amorphous InGaZnO4 with a low mass density of 4.75 g cm⁻³, O vacancy (charge +1; the missing O was bonded to 2 In, 1 Ga and 1 Zn; nearest metals Ga at 1.9 Å, Zn at 2.4 Å, In at 2.7 Å, In at 2.8 Å and Zn at 3.4 Å)
functional: HSE06
remark: not checked against measurements; a learned potential made the glass
energy with respect to the mean of the two adjacent charge states (positive means this state is never stable): 0.39 eV

amorphous In-Ga-O with In:Ga = 1:1, O vacancy (charge +1; the missing O was bonded to 2 In and 1 Ga; nearest metals Ga at 2.0 Å, In at 2.1 Å, In at 2.2 Å, Ga at 3.7 Å and In at 3.7 Å)
functional: HSE06
remark: not checked against measurements; a learned potential made the glass
energy with respect to the mean of the two adjacent charge states (positive means this state is never stable): 1.12 eV

amorphous Ga-Zn-O with Ga:Zn = 5:1, O vacancy holding one H (charge 0; as H on metal; the missing O was bonded to 2 Ga and 1 Zn; nearest metals Ga at 1.9 Å, Ga at 2.0 Å, Zn at 2.3 Å, Ga at 3.2 Å and Ga at 3.3 Å)
functional: HSE06
remark: not checked against measurements; a learned potential made the glass; it may ionize in a larger cell
energy with respect to the mean of the two adjacent charge states (positive means this state is never stable): 0.86 eV

amorphous indium gallium zinc oxide with an atomic ratio of In:Ga:Zn = 1:3:2, O vacancy (charge +1; the missing O was bonded to 2 In, 1 Ga and 1 Zn; nearest metals In at 1.7 Å, Ga at 1.8 Å, Zn at 2.6 Å, In at 2.6 Å and Ga at 3.7 Å)
functional: HSE06
remark: not checked against measurements; a learned potential made the glass
energy with respect to the mean of the two adjacent charge states (positive means this state is never stable): 0.98 eV

amorphous In-Zn-O with In:Zn = 1:1, O vacancy (charge +1; the missing O was bonded to 2 In and 3 Zn; nearest metals Zn at 1.9 Å, In at 2.2 Å, Zn at 2.4 Å, Zn at 2.6 Å and In at 2.6 Å)
functional: HSE06
remark: not checked against measurements; a learned potential made the glass; it may ionize in a larger cell
energy with respect to the mean of the two adjacent charge states (positive means this state is never stable): 0.37 eV

amorphous In-Ga-Zn oxide (In:Ga:Zn = 1:3:6), O vacancy (charge +1; the missing O was bonded to 4 Zn; nearest metals Zn at 1.8 Å, Zn at 2.1 Å, Zn at 2.7 Å, Zn at 2.8 Å and Ga at 3.5 Å)
functional: HSE06
remark: not checked against measurements; a learned potential made the glass
energy with respect to the mean of the two adjacent charge states (positive means this state is never stable): 0.18 eV

amorphous In-Ga-O with In:Ga = 1:2, O vacancy holding two H (charge +1; as H2; the missing O was bonded to 4 Ga; nearest metals Ga at 1.9 Å, Ga at 2.2 Å, Ga at 2.3 Å, Ga at 2.3 Å and Ga at 3.3 Å)
functional: HSE06
remark: not checked against measurements; a learned potential made the glass
energy with respect to the mean of the two adjacent charge states (positive means this state is never stable): 2.24 eV

In2O3 in the amorphous state, O vacancy (charge +1; the missing O was bonded to 3 In; nearest metals In at 1.9 Å, In at 2.0 Å, In at 2.9 Å, In at 3.6 Å and In at 3.7 Å)
functional: HSE06
remark: not checked against measurements; a learned potential made the glass; it may ionize in a larger cell
energy with respect to the mean of the two adjacent charge states (positive means this state is never stable): 0.56 eV

amorphous Ga2O3, O vacancy (charge +1; the missing O was bonded to 3 Ga; nearest metals Ga at 1.6 Å, Ga at 1.9 Å, Ga at 2.3 Å, Ga at 3.0 Å and Ga at 3.7 Å)
functional: HSE06
remark: not checked against measurements; a learned potential made the glass
energy with respect to the mean of the two adjacent charge states (positive means this state is never stable): 0.27 eV

amorphous indium gallium zinc oxide with an atomic ratio of In:Ga:Zn = 1:1:2, O vacancy (charge +1; the missing O was bonded to 1 In, 1 Ga and 2 Zn; nearest metals In at 1.6 Å, Zn at 2.3 Å, Zn at 2.5 Å, Ga at 2.7 Å and Zn at 3.5 Å)
functional: HSE06
remark: not checked against measurements; a learned potential made the glass
energy with respect to the mean of the two adjacent charge states (positive means this state is never stable): 1.14 eV

amorphous indium gallium zinc oxide with an atomic ratio of In:Ga:Zn = 2:1:1, O vacancy holding one H (charge 0; as H on metal; the missing O was bonded to 3 In and 1 Ga; nearest metals In at 1.8 Å, In at 2.4 Å, Ga at 2.5 Å, In at 3.5 Å and In at 3.6 Å)
functional: HSE06
remark: not checked against measurements; a learned potential made the glass
energy with respect to the mean of the two adjacent charge states (positive means this state is never stable): 0.63 eV

amorphous indium gallium zinc oxide with an atomic ratio of In:Ga:Zn = 2:1:2, O vacancy (charge +1; the missing O was bonded to 2 In and 1 Ga; nearest metals In at 1.7 Å, In at 2.1 Å, Ga at 2.1 Å, Ga at 3.2 Å and Zn at 3.4 Å)
functional: HSE06
remark: not checked against measurements; a learned potential made the glass; it may ionize in a larger cell
energy with respect to the mean of the two adjacent charge states (positive means this state is never stable): 0.61 eV

amorphous In-Zn-O with In:Zn = 5:1, O vacancy (charge +1; the missing O was bonded to 2 In and 1 Zn; nearest metals In at 1.6 Å, Zn at 2.1 Å, In at 2.5 Å, In at 2.6 Å and Zn at 2.7 Å)
functional: HSE06
remark: not checked against measurements; a learned potential made the glass; it may ionize in a larger cell
energy with respect to the mean of the two adjacent charge states (positive means this state is never stable): 2.44 eV

amorphous indium gallium zinc oxide with an atomic ratio of In:Ga:Zn = 4:2:3, O vacancy holding one H (charge 0; as H on metal; the missing O was bonded to 2 In and 1 Zn; nearest metals In at 1.8 Å, Zn at 2.0 Å, In at 2.2 Å, In at 3.5 Å and Ga at 3.5 Å)
functional: HSE06
remark: not checked against measurements; a learned potential made the glass; it may ionize in a larger cell
energy with respect to the mean of the two adjacent charge states (positive means this state is never stable): 1.14 eV